Simulation summary

| formula | symmetry | case | expt. | theory | remark | result |
|---|---|---|---|---|---|---|
| tetragonal Rb-Pb-Sn compound RbPb2Sn2 (112) surface | I4/mmm | - | - | r2SCAN+rVV10 | - | surface energy 0.40 J/m2 |
| orthorhombic lanthanum rhodium selenide LaRhSe3 | Pnma | temperature: 600, bands: hse06, doping: 19 | - | Boltzmann transport at a constant relaxation time (r2SCAN's bands fitted to HSE06's, with spin-orbit coupling) | - | Seebeck coefficient with 10¹⁹ electrons per cm³ at 600 K from the bands alone -490 μV/K; conductivity mass with 10¹⁹ electrons per cm³ at 600 K 0.74 mₑ; complexity factor with 10¹⁹ electrons per cm³ at 600 K 5.4; peak power factor with electrons at 600 K for 10 fs 46.9 μW/(cm K²); peak power factor with electrons at 600 K for 10 fs along the best axis 68.7 μW/(cm K²); ratio of the best axis's peak power factor with electrons at 600 K to the worst axis's at that doping 2.3 |
| orthorhombic magnesium cadmium sulfide MgCd2S3 | Cmc21 | - | - | TASK | - | calculated excess of the least direct gap over the band gap in TASK 0.00 eV |
| monoclinic La-Ga-Al compound La3Ga3Al | C2/m | - | - | r2SCAN+rVV10 | - | density 6.03 g/cm³; energy above competing phases 17 meV/atom; cohesive energy 4.32 eV/atom; states at Fermi level 0.58 per eV per atom |
| BaAgSF | P4/nmm | - | - | r2SCAN+rVV10 | - | density 5.95 g/cm³; energy above competing phases -51 meV/atom; cohesive energy 4.64 eV/atom |
| monoclinic silver tantalum telluride AgTa2Te4 | Pm | - | - | r²SCAN | - | volume 26.3 Å³/atom |
| monoclinic scandium nickel arsenide Sc2NiAs | P21/m | - | - | PBEsol | - | net magnetic moment 0.00 μB/atom |
| orthorhombic LaSeI | Pmmn | - | - | HSE06 | - | calculated least direct gap 3.46 eV |
| LiNbO3-type magnesium metastannate | - | - | MgSnO3 (phase not stated): static permittivity 33 (ceramic, 293 K, at 1 MHz) | r²SCAN | - | static dielectric constant 10.6 |
| orthorhombic yttrium cobaltite | Pnma | - | - | r²SCAN | - | bulk modulus 220 GPa |
| orthorhombic Zr-Co-Ni compound Zr2CoNi | Amm2 | - | - | r²SCAN | - | formation energy -0.34 eV/atom |
| orthorhombic strontium zinc oxide SrZn2O3 | Immm | - | - | HSE06 | without LO-TO splitting | highest zone-center phonon frequency 589 cm-1 |